DFT results

Calculations on a Hf-for-Zr substitution in L21 InNi2Zr (substitution level 1/8) with mBEEF yield an electronic density of states near the Fermi level (within about 0.4 eV) of 0.696 states/eV per atom. Calculations on a Li-for-Ni substitution in Al4NiRh2Ru [Amm2, no. 38] (substitution level 1/4) with HSE06 yield an electronic density of states near the Fermi level (within about 0.4 eV) of 0.220 states/eV per atom.